First-principles data

## Zr₃Ti₃Ge₂Si [No. 157], bismuth substitutional on germanium, sublattice concentration 1/12
r2SCAN+SOC results
remark: doubtful: it includes the strain energy of another functional's geometry
substitution energy: 1.3 eV

## ZrTi2Mo [P4/mmm], V substituting for Ti, 1 in 16
GGA-PBEsol results
substitution energy: 0.1 eV

## Zr3TiN [R-3m], C substituting for N, 1 in 7
r²SCAN results
substitution energy: 2.4 eV

## MgPd₃O₆ [No. 65], copper substitutional on palladium (6-fold site), sublattice concentration 1/12
HSE results
remark: doubtful: it includes the strain energy of another functional's geometry
substitution energy: 1.3 eV

## In3SnBi [C2/m], Ga substituting for In (next to 3 Bi, 6 In and 3 Sn), 1 in 18
GGA-PBEsol results
remark: doubtful: the cells may differ in a second way, such as a distortion that only some of them made, so their differences needn't come from the stated change
substitution energy: 0.2 eV

## InGaAlSb3 [Pm], Zn substituting for Al (site 2 of 2), 1 in 4
DFT-LDA results
remark: doubtful: it includes the strain energy of another functional's geometry
substitution energy: 0.5 eV

## TiAg2Al9 [P4/mmm], Au substituting for Ag, 1 in 8
DFT-LDA results
remark: doubtful: it includes the strain energy of another functional's geometry
substitution energy: -0.7 eV

## La₂Pd₃ZnSn₄ [No. 21], platinum substitutional on palladium (5-fold site), sublattice concentration 1/9
r²SCAN results
substitution energy: -0.4 eV